Computed values

compound & system & theory & remark & barrier to diffusion (highest point of the easiest path through the glass, relative to the lowest site) [eV] \\
\hline
amorphous phase of GeSe$_{2}$ & one N2 molecule, in the limiting constriction of one cell, whose centre lies 2.4 Å from the nearest atom of the undistorted network, shortest contact 2.90 Å for N···Se & rev-vdW-DF2 on r2SCAN+rVV10 geometries & not checked against measurements; a learned potential made the glass; counted from a lower form of the glass; the top is approximate, as no saddle converged & 1.02 \\